* Eu₃NbO₇ [P1̄]: r2SCAN magnetization M 1.64 Bohr magnetons per atom
* PuNi₄ [C2/m]: r2SCAN magnetization M 0.73 Bohr magnetons per atom
* ZrTi₂GaN [P4/mmm]: r2SCAN magnetization M 0.00 Bohr magnetons per atom
* Mn₃Pd₂Te₈ [C2/m]: r²SCAN+rVV10 magnetization M 0.00 Bohr magnetons per atom
* Rb₆NbP₄ [P6₃mc]: r²SCAN+rVV10 magnetization M 0.09 Bohr magnetons per atom
* FeRh₃Pt₁₂ [P4/mmm]: r2SCAN magnetization M 0.64 Bohr magnetons per atom
* UPt₂ [Cmcm]: r2SCAN magnetization M 0.00 Bohr magnetons per atom
* GdCdGa [P-62m]: r2SCAN magnetization M 0.00 Bohr magnetons per atom
* YCrPaO6 [P312]: r2SCAN magnetization M 0.00 Bohr magnetons per atom
* Tl₃LaPu₂Te₆ [C2/m]: r²SCAN+rVV10 magnetization M 0.00 Bohr magnetons per atom
* K₄AgNp₃O₁₂ [Im3̄m]: r²SCAN+U magnetization M 0.00 Bohr magnetons per atom
* Eu₂SI₂ [R3̄m]: r²SCAN+rVV10 magnetization M 2.80 Bohr magnetons per atom